Computed values

Task: estimate the rVV10 result for AtI<sub>7</sub>Sn<sub>4</sub> (space group Cm, No. 8).
Answer: formation enthalpy -0.8 eV per atom

Q: What does r2SCAN+rVV10 give for BaCaCu<sub>4</sub>O<sub>6</sub> (space group P2<sub>1</sub>/m, No. 11)?
A: The formation enthalpy is -1.5 eV per atom.

Q: What does MACE-MPA-0 (machine-learned potential) give for AgO<sub>5</sub>PZr (space group C2/c, No. 15)?
A: The formation enthalpy is -2.5 eV per atom.

Q: What does RPA@r2SCAN give for AuInSb (space group F-43m, No. 216)?
A: The formation enthalpy is 0.0 eV per atom.

Q: What does DFT-HSE06 give for Hf4SiC3 (space group P63/mmc) (remark: doubtful: it includes the strain energy of another functional's geometry)?
A: The formation enthalpy is -1.0 eV per atom.

Q: What does r2SCAN+rVV10 give for AlGe<sub>2</sub>Pd<sub>7</sub> (space group I4/mmm, No. 139) (remark: doubtful: it includes the strain energy of another functional's geometry)?
A: The formation enthalpy is -0.6 eV per atom.

Task: estimate the DFT (LDA) result for IrO<sub>6</sub>PtSr<sub>2</sub> (space group P-3m1, No. 164) (remark: doubtful: it includes the strain energy of another functional's geometry).
Answer: formation enthalpy -1.9 eV per atom

Q: What does AM05 give for BaTiS3 (space group P4mm)?
A: The formation enthalpy is -1.8 eV per atom.

Q: What does DFT-PBEsol give for CsCuC2 (space group P42/mmc)?
A: The formation enthalpy is 0.4 eV per atom.

Q: What does DFT-PBEsol give for Cr4HfSe8 (space group P-3m1)?
A: The formation enthalpy is -0.6 eV per atom.

Q: What does MS2 give for AcInOSe<sub>2</sub> (space group P4/nmm, No. 129) (remark: doubtful: it includes the strain energy of another functional's geometry)?
A: The formation enthalpy is -1.9 eV per atom.

Task: estimate the DFT-PBEsol result for NiPt<sub>2</sub>Ta (space group I-4m2, No. 119).
Answer: formation enthalpy -0.6 eV per atom